InAlC3N6 [R3c, No. 161] | DFT (r2SCAN) | mean electron mass: 0.95 m_e
CdPbS2O6 [Pm, No. 6] | DFT (PBEsol) | mean electron mass: 1.08 m_e
HfSi2N4 [P2_1/m, No. 11] | DFT (PBEsol) (remark: doubtful) | mean electron mass: 0.95 m_e
BAlAsSb [R3m] | r²SCAN+D3(BJ) | mean electron mass: 0.33 m_e
HgPb5S3Te3 [P3m1, No. 156] | DFT (r2SCAN) | mean electron mass: 0.14 m_e
Mg6S3Te2Se [P31m, No. 157] | revPBE+D3 | mean electron mass: 0.25 m_e
YLuO3 [P3m1, No. 156] | DFT (PBEsol) | mean electron mass: 0.80 m_e
K2PtC2 [P-3m1] | PW91+SOC | mean electron mass: 0.25 m_e
Ba3ICl5, freestanding sheet, on the lattice of Pb3ICl5 | DFT (PBEsol) | mean electron mass: 0.81 m_e
Pd3P2S8 [P-3m1, No. 164], -0.5% biaxial strain in the (0001) plane | PBE+D3(BJ) | mean electron mass: 1.08 m_e
MnI2, sheet, on the lattice of CrI2 | WC | mean electron mass: 0.82 m_e
Zr2LaNaO6 [Pmma, No. 51], Pmma order with 67% unlike pairs | DFT-LDA (remark: doubtful) | mean electron mass: 0.73 m_e
LuYSi2O7 [C2, No. 5], -1.6% uniaxial strain along [001] | DFT (r2SCAN) | mean electron mass: 0.52 m_e
WMo3O12 [Pm], -1.5% uniaxial strain along [100] | vdW-DF-cx | mean electron mass: 0.76 m_e
In2Ge2O7 [Fd-3m], at 6 GPa | DFT (PBEsol) | mean electron mass: 0.20 m_e
ilmenite SnZnO3, +3% biaxial strain in the (0001) plane | DFT (PBE) | mean electron mass: 0.15 m_e